Simulation summary

## V3TaNb2C6 in P-6
PBE results
remark: doubtful: it includes the strain energy of another functional's geometry
formation energy referenced to the P-6 phases of VTaC<sub>2</sub> and VNbC<sub>2</sub>: 5.871 meV atom⁻¹

## GeSi7 in P21/m, Sb substituting for Si (site 4 of 7), 1 in 28
MACE-MPA-0 (machine-learned potential) results
energy of substitution: 0.67 eV

## AlLi<sub>2</sub>O<sub>4</sub>V in P2/m, monoclinic, neutral H in an interstitial position (H<sub>i</sub>), 32-atom cell
PBE results
maximum displacement of a host atom from its unrelaxed position: 0.349 Å

## ordered RbCl<sub>0.5</sub>I<sub>0.5</sub> in P4/mmm, tetragonal, (1 1 0) surface, 14.6 Å film
r2SCAN+rVV10 results
valence band maximum below the vacuum level: 5.39 eV

## In3GaSb4 in P-43m
PBE results
average volume per atom: 35.1 Å^3/atom

## HfSSe in P3m1, sheet, 2 layers
PBE+D3(BJ) results
E<sub>vac</sub> − E<sub>CBM</sub>: 5.06 eV

## Ga<sub>2</sub>NbSc in P4/mmm, tetragonal, (1 1 0) surface, 10.2 Å film
PBE results
remark: doubtful: it includes the strain energy of another functional's geometry
surface energy γ: 1.13 J m-2

## GeSiO4 in Pmmm, neutral O vacancy (next to 1 Ge and 2 Si), 36-atom cell
PBEsol results
average outward displacement of the defect's nearest neighbors: -0.181 Å
maximum displacement of a host atom from its unrelaxed position: 0.721 Å

## MoO<sub>12</sub>Re<sub>3</sub> in P4/mmm, tetragonal, neutral native Re interstitial (Re<sub>i</sub>), 32-atom cell
PBEsol results
remark: doubtful: the cell isn't fully relaxed
density of states within about 0.4 eV of the Fermi energy: 0.246 states/eV per atom

## S<sub>2</sub>Se<sub>3</sub>TeTi<sub>3</sub>, nanosheet
PBE results
remark: doubtful: it includes the strain energy of another functional's geometry
alloy formation energy referenced to the corresponding TiSSe and TiTeSe sheets: 13.16 meV atom⁻¹

## β-Y2Si2O7 in C2/m, (110) surface, 10.8 Å film
PBEsol results
E<sub>vac</sub> − E<sub>CBM</sub>: 2.14 eV

## ordered In<sub>0.5</sub>Ga<sub>0.5</sub>P<sub>0.5</sub>As<sub>0.5</sub> in Pmn2<sub>1</sub>, orthorhombic, (1 0 0) surface, 8.3 Å film
PW91 results
E<sub>vac</sub> − E<sub>CBM</sub>: 3.98 eV

## corundum-type In<sub>2</sub>S<sub>3</sub>
MACE-MPA-0 (machine-learned potential) results
heat of formation: -0.52 eV per atom
observed: In2S3 (I41/amd): formation enthalpy -82.8 kcal/mol (Knudsen mass spectrometry)

## S<sub>4</sub>SnZr in P2/m, monoclinic, nanosheet, 3 layers
HSE06 results
calculated E<sub>g</sub> (direct): 1.714 eV

## HfN<sub>2</sub>OZr in Cm, monoclinic
r2SCAN results
remark: doubtful: it includes the strain energy of another functional's geometry
formation energy referenced to the Cm phases of Hf<sub>2</sub>N<sub>2</sub>O and Zr<sub>2</sub>N<sub>2</sub>O: 0.657 meV atom⁻¹

## HfSe in P-6m2, hexagonal, (11-20) surface, 5.2 Å film
PBEsol results
remark: doubtful
density of states within about 0.2 eV of the Fermi energy: 0.782 states/eV per atom

## As<sub>2</sub>GaIn<sub>2</sub>P in P3m1, trigonal, (11-20) surface, 4.2 Å film
PBEsol results
surface energy γ: 0.50 J m-2

## AsGa<sub>2</sub>N in R3m, rhombohedral, (11-20) surface, 7.3 Å film
PBE results
average nearest-neighbor distance: 2.066 Å
film thickness (nucleus to nucleus): 6.691 Å
minimum atomic pair distance r<sub>min</sub>: 1.904 Å

## cubic Na<sub>2</sub>S, (1 1 0) surface, 9.3 Å film
revPBE+D3 results
remark: doubtful: it includes the strain energy of another functional's geometry
surface energy γ: 0.60 J m-2

## B<sub>4</sub>TaV in Immm, orthorhombic
PBE results
mass per unit volume: 8.825 g/cm3
average nearest-neighbor distance: 1.963 Å
lattice parameter a: 3.054 Å
length of lattice vector b: 5.286 Å
lattice parameter c: 6.413 Å
average distance d<sub>avg</sub> from Ta to the 12 nearest atoms: 2.387 Å

## Pt2Si3 in P63/mmc, (0001) surface, 12.0 Å film
PBEsol results
density of states within about 0.2 eV of the Fermi energy: 0.297 states/eV per atom

## LiAgTe in F-43m, (110) surface, 6.9 Å film
PBEsol results
E<sub>vac</sub> − E<sub>CBM</sub>: 3.63 eV

## ordered SnSSe<sub>0.5</sub>Te<sub>0.5</sub> in P3m1, trigonal, Te-site Sb (SbTe), under -0.75% of biaxial strain in the (0001) plane (on the ordered crystal's own axes), 1 in 4
PBE+D3 results
energy of substitution: -0.12 eV

## Li6Cl5Br in P2/m, neutral Cl vacancy (site 2 of 3), 24-atom cell
PBEsol results
total spin moment per cell: 1 Bohr magnetons
largest on-site spin moment: 0.017 Bohr magnetons

## Mo<sub>2</sub>TaTi in Fm-3m, cubic, Ti-site Mg (MgTi), 1 in 8
PBEsol results
lattice parameter a: 6.337 Å
average distance from the dopant site to its 8 nearest neighbors: 2.768 Å
lattice volume change on a per-atom basis: 0.349 %

## Re2C in P63/mmc, neutral O interstitial, 24-atom cell, C-rich
LDA results
remark: doubtful: it includes the strain energy of another functional's geometry
E<sub>form</sub>: 1.71 eV

## C<sub>2</sub>ScV in R-3m, rhombohedral, (11-20) surface, 9.2 Å film
RPBE results
calculated E<sub>g</sub>: 0.00 eV

## Si2GeSn in P-4m2, neutral Si-on-Sn antisite, 32-atom cell, from the pure elements
PBEsol results
E<sub>form</sub>: -0.26 eV

## B1 CdO, (0 0 1) surface, 7.1 Å film
PBE results
remark: doubtful: it includes the strain energy of another functional's geometry
surface energy γ: 0.46 J m-2
observed: CdO (Fm-3m): mean surface energy 0.5 J/m² (rough surface enthalpy from heat of dissolution of powder, heat of solution calorimetry)

## GaNi<sub>6</sub>Si in P4/mmm, tetragonal, Ni-site Cu (CuNi) (next to 4 Ga and 8 Ni), 1 in 24
MACE-MPA-0 (machine-learned potential) results
energy of substitution: 0.26 eV

## O<sub>4</sub>SiZn<sub>2</sub> phase II, neutral native Zn interstitial (Zn<sub>i</sub>), 28-atom cell
PBE results
maximum displacement of a host atom from its unrelaxed position: 1.642 Å

## In2Ga2AlAs5 in Cm, Pb substituting for In (site 1 of 2), 1 in 6
PBEsol results
lattice parameter a: 7.185 Å
length of lattice vector b: 4.140 Å
lattice parameter c: 17.15 Å
average distance from the dopant site to its 4 nearest neighbors: 2.723 Å
lattice volume change on a per-atom basis: 1.473 %